Simulation summary

Within HSE06, Ba$_3$Hf$_2$ZrO$_9$ [P-3m1, trigonal] is found to have a theoretical E$_g$ of 5.0 eV.

Within r²SCAN0, α-B [R-3m] is found to have a theoretical E$_g$ of 2.8 eV. Measurements on B (β, R-3m) find a band gap of 1.5 eV (300 K).

ZnPtAl$_5$ [P4/mmm, tetragonal] was studied in LDA, where its theoretical E$_g$ equals 0.0 eV.

Within HSE06, Pd$_3$B$_2$ [R-3c, rhombohedral] is found to have a theoretical E$_g$ of 0.0 eV.

NiAs-type ScTe (+2% biaxial strain in the (11-20) plane) was studied in HSE06, where its theoretical E$_g$ equals 0.0 eV.

GaAlNP [Pmn2$_1$, orthorhombic] was studied in PBEsol, where its theoretical E$_g$ equals 0.0 eV.

Within HSE06, AgLiZnTe$_2$ [P3m1, trigonal] (on the lattice of NaLiZnTe2) is found to have a theoretical E$_g$ of 1.3 eV.

Within HSE06, ZrTiAs [I4/mmm] (at 15 GPa) is found to have a theoretical E$_g$ of 0.0 eV.

In$_4$AsP$_3$ [Cm, monoclinic] was studied in HSE06, where its theoretical E$_g$ equals 1.2 eV.

ZrTaAg [P4/nmm] was studied in AM05, where its theoretical E$_g$ equals 0.0 eV.

Rb$_2$Na$_2$MgZn$_3$As$_4$ [Fmm2, orthorhombic] (at 3 GPa) was studied in PBEsol, where its theoretical E$_g$ equals 0.4 eV.

Within evGW0@r²SCAN, RbLi2BiBr3Cl3 [P1] (+1% biaxial strain in the (100) plane, other dimensions held) is found to have a theoretical E$_g$ of 6.0 eV.

MgCd4S2Se3 [Imm2] (+3% biaxial strain in the (001) plane) was studied in TM, where its theoretical E$_g$ equals 1.1 eV.

MgZrTeO$_6$ [P312, trigonal] (+3% biaxial strain in the (11-20) plane, other dimensions held) was studied in HSE06, where its theoretical E$_g$ equals 4.1 eV.

Nb$_5$TaSn$_2$ [P-4m2, tetragonal] was studied in HISS+SOC, where its theoretical E$_g$ equals 0.0 eV.

TiNBr [R-3m, rhombohedral] was studied in r²SCAN0+SOC, where its theoretical E$_g$ equals 2.2 eV.